First-principles data

Q: What does r2SCAN give for the (C<sub>O</sub> + Ti<sub>Zr</sub>) complex in monoclinic ZrO<sub>2</sub> (+2 charge state, on the oxygen site with 3 zirconium neighbors between 2.05 and 2.16 Å)?
A: The Q_Zr (Bader, single atom at r = 2.9 Å from the defect centre) is 2.59 e, the Q_O (Bader, single atom at r = 3.1 Å from the defect centre) is -1.30 e, the average net Bader charge of 2 oxygen atoms at a distance of 3.3 Å from the defect centre is -1.33 e, the Q_Zr (Bader, single atom at r = 3.3 Å from the defect centre) is 2.65 e, the Q_Zr (Bader, single atom at r = 3.4 Å from the defect centre) is 2.68 e and the average net Bader charge of 2 oxygen atoms at a distance of 3.4 Å from the defect centre is -1.31 e.

Q: What does r2SCAN on r2SCAN+rVV10 geometries give for a Zr atom (bonded to 4 Cl, and to 3 O of the surface) of intact adsorbed ZrCl4 on bare anatase-phase TiO<sub>2</sub> (101) substrate (coverage 0.86 × 10¹⁴ cm⁻²)?
A: The ground-state q<sub>Bader</sub>(Zr) is 2.50 e, the QTAIM charge of Zr in the presence of the core hole, including the hole's charge is 2.46 e and the change in adsorbate Bader electron population from the ground state to the core-hole state (overestimates electron transfer) is 0.45.

Task: estimate the r2SCAN result for Zr on Ti's site in TiSi (Pnma).
Answer: net Bader charge of zirconium 1.32 e, local magnetic moment on Zr 0 μ_B, trace of the relaxation volume tensor 6.5 Å3, minimum Zr-Si distance 2.62 Å and minimum Zr-Ti distance 3.19 Å

Q: What does r2SCAN give for vacancy-assisted zirconium migration in trigonal N1 V2 (P-31m, no. 162) (replacing vanadium, with a vanadium-site vacancy as its partner)?
A: The Q<sub>B</sub>(Zr, TS) from Bader charge analysis is 1.43 e, the transition-state zirconium magnetic moment is 0.01 μ_B, the relaxation volume ΔV<sub>rel</sub> at the transition state is 5.3 Å3 and the shortest Zr–N separation in the transition-state geometry is 2.10 Å.

Task: estimate the r2SCAN result for the (Ta<sub>Hf</sub> + H<sub>i</sub>) complex in Hf1 O4 Zr1 (Pc, no. 7) (ferroelectric orthorhombic phase with alternating (001) planes of Hf and Zr, q = 0).
Answer: Q_Zr (Bader, single atom at r = 3.1 Å from the defect centre) 2.67 e, average net Bader charge of 2 oxygen atoms at a distance of 3.3 Å from the defect centre -1.34 e, Q_O (Bader, single atom at r = 3.5 Å from the defect centre) -1.32 e, Q_Hf (Bader, single atom at r = 3.7 Å from the defect centre) 2.65 e and Q_Hf (Bader, single atom at r = 5.4 Å from the defect centre) 2.67 e

Task: estimate the r2SCAN result for Zr migration by the vacancy mechanism in RuAl (Pm-3m) (starting from Zr on Ru's site and a vacancy of Ru, whose lowest pair has Zr moved to Al's site).
Answer: net atomic charge of Zr from Bader analysis, lowest-energy state 1.49 e, magnetic moment of the zirconium atom in the minimum-energy configuration 0 μ_B, ground-state relaxation volume 8.5 Å3, shortest Zr-Ru distance in the lowest-energy state 2.57 Å and shortest Zr-Al distance in the lowest-energy state 2.82 Å

Task: estimate the r2SCAN+rVV10 result for one Zr atom on free-standing monolayer 1H-MoSe2 with one Se vacancy in the upper face (where it lands from above).
Answer: Q<sub>B</sub>(Zr) 1.28 e, Hirshfeld magnetic moment of Zr 0.00 μ_B, net magnetic moment (spin) 0.0 μ_B and minimum Zr–Mo distance 2.72 Å

Task: estimate the r2SCAN result for Zr on La's site next to interstitial H in hexagonal La2O3 (P-3m1) (charge +2, on the O site with 4 La at 2.37 to 2.45 Å, atom: Zr with 5 O at 2.03 to 2.14 Å and 1 H at 2.51 Å, part of the defect).
Answer: Zr Bader charge q (ground state) 2.52 e

Q: What does r2SCAN (VASP) give for Zr on Ag's site at the coherent twin boundary on (111) in Ag (Fm-3m)?
A: The Bader charge of Zr at the site nearest the fault plane is 1.6 e, the distance from Zr on the site closest to the fault plane to its nearest Ag neighbor is 2.925 Å, the distance of the Zr atom from its nominal position when occupying the site nearest the fault plane is 0.00 Å, the Bader charge of Zr far from the fault is 1.6 e, the distance from Zr to its nearest Ag neighbor in the bulk-like region far from the fault is 2.923 Å and the off-center displacement of Zr far from the fault is 0.00 Å.

Task: estimate the r2SCAN result for an extra Zr atom in amorphous TiSi (relaxed from the largest voids, mean over sites) (remark: a learned potential made the glass).
Answer: Zr Bader charge in the transition state for the lowest-barrier migration hop 1.06 e, Bader atomic volume of Zr at the saddle point of the lowest-barrier jump 15.5 Å3, μ(Zr) at the saddle point, lowest-barrier hop 0 μ_B and Zr nearest-neighbor distance in the transition state of the easiest hop 2.54 Å

Q: What does r2SCAN on r2SCAN+rVV10 geometries give for a Zr atom (in C7H11NZr; bonded to N and 5 C, and to 3 O of the surface) of the adsorbed product of the step O-H* + O-Zr(C5H5)(NMe2)2* → (O)2Zr(C5H5)(NMe2)* + HNMe2 (earlier: ZrCp(NMe2)3 binds at O-H and loses NMe2 as HNMe2) on (0001)-oriented α-Al<sub>2</sub>O<sub>3</sub> with its surface hydroxylated to 15.3 bridging OH per nm² (coverage 0.73 × 10¹⁴ cm⁻²) (remark: the product may have lower forms)?
A: The ground-state q<sub>Bader</sub>(Zr) is 2.50 e, the QTAIM charge of Zr in the presence of the core hole, including the hole's charge is 2.44 e and the change in adsorbate Bader electron population from the ground state to the core-hole state (overestimates electron transfer) is 0.51.